LDA run on ordered Ta2.5Nb1.5Pt (Amm2) (remark: doubtful: it includes the strain energy of another functional's geometry) finished: energy of mixing from Nb4Pt and Ta4Pt in the Fmmm structure = 0.652 meV/atom